{"formula": "hydroxylated α-cristobalite SiO2(101) (single silanols, 4.9 OH/nm²)", "case": "Hf atom (in C8H21HfN2S; bonded to 2 N and S, and to 2 O of the surface) of the adsorbed product of the step O-Hf(NEt2)3* + H2S → O-Hf(NEt2)2(SH)* + HNEt2 (earlier: Hf(NEt2)4 binds at O-H and loses NEt2 as HNEt2), coverage 0.61 per nm²", "xc": "HSE06 ΔSCF on r2SCAN+rVV10 geometries", "remark": "its lab check passed, but had no case like this; its calibration, in a metal, may not carry over; the product may have lower forms; less sure for a transition metal in a compound", "core-level Hf 4f7/2 binding energy (from the vacuum level of the adsorbate-free surface, calibrated to one measured line) [eV]": 20.97}
{"formula": "the reaction Ru(tmm)* → Ru(CH2C(CH)CH2)* + H* on Al/Ru-terminated RuAl(110)", "case": "tmm: trimethylenemethane", "xc": "r2SCAN+rVV10//rev-vdW-DF2", "remark": "the same calculation in rev-vdW-DF2 missed its lab check; the slab's lower magnetic state isn't used", "activation barrier from the adsorbed reactant [eV]": 0.29}
{"formula": "SiO2 on Si0.75Ge0.25(110) biaxially strained to the Si lattice constant", "case": "Si atom (bonded to 1 O at 1.64 Å, 1 N at 1.82 Å and 2 Si at 2.43 to 2.47 Å; bonded to the added N; 0.8 Å into the Si0.75Ge0.25 from the interface) at a Si dangling bond (backed by three Si, a centre of the Pb family) with N in place of the Si (charge 0; 1.2 Å into the Si0.75Ge0.25 from the interface) in a stack", "xc": "HSE06 ΔSCF", "remark": "atoms' shifts narrowly missed their lab check; one small model of the interface; the frozen core made Si's shifts 12% too large in test molecules", "core-level Si 2p binding-energy shift (relative to the same atom without the defect) [eV]": 1.02}
{"formula": "bare TiC(100)", "case": "ordered monolayer of the thiol C18H38S (R-SH → RS* + ½ H2, R = octadecyl), 3.57 molecules per nm², 1 per cell", "xc": "r2SCAN+rVV10 on rev-vdW-DF2 geometries", "remark": "this kind of calculation missed its lab check; such changes were mostly too negative", "change in work function on coating [eV]": -1.88}